Task: estimate the r²SCAN+rVV10 result for CaAg2Te2 in P-3m1.
Answer: O<sub>2</sub> mass uptake (step 1) 3.1 %

Task: estimate the r²SCAN+rVV10 result for arsenopyrite-type FeSbS.
Answer: O<sub>2</sub> mass uptake (step 1) 2.5 %

Task: estimate the r²SCAN+rVV10 result for CuBeGaSe<sub>3</sub> (copper beryllium gallium selenide) in #9.
Answer: O<sub>2</sub> mass uptake (step 1) 4.2 %

Q: What does r²SCAN+rVV10 give for Y<sub>2</sub>SiSe in #141?
A: The O<sub>2</sub> mass uptake (step 1) is 2.8 %.

Q: What does r²SCAN+rVV10 give for Ag<sub>3</sub>HfTe<sub>4</sub> (silver hafnium telluride) in #215?
A: The O<sub>2</sub> mass uptake (step 1) is 1.6 %.

Task: estimate the r²SCAN+rVV10 result for ordered ZnTe<sub>0.5</sub>Se<sub>0.5</sub> in #160.
Answer: O<sub>2</sub> mass uptake (step 1) 4.7 %